TASK run on N_O near the a-SiO2/a-InGaZnO4 interface, 1.3 Å into the amorphous InGaZnO4 from interface 1 (remark: one site in one model; a metastable level in HSE06; includes a wider rearrangement of the stack; an unsure charge correction; its depth differs with its charge; the same calculation in HSE06 missed its lab check) finished: (+7/+6) charge transition level above the VBM of amorphous InGaZnO4 = 1.17 eV, (+4/+3) charge transition level above the VBM of amorphous InGaZnO4 = 1.01 eV, (+2/+1) charge transition level above the VBM of amorphous InGaZnO4 = 1.13 eV
DFT-HSE06 run on complex of a Ga vacancy and 3 added H near the a-Al2O3/a-InGaZnO4 interface, 2.2 Å into the amorphous InGaZnO4 from interface 1 (remark: one site in one model; the glass itself may hold the carrier; includes a wider rearrangement of the stack; an unsure charge correction; this method missed its lab check) finished: (+4/+3) charge transition level above the VBM of amorphous InGaZnO4 = 0.71 eV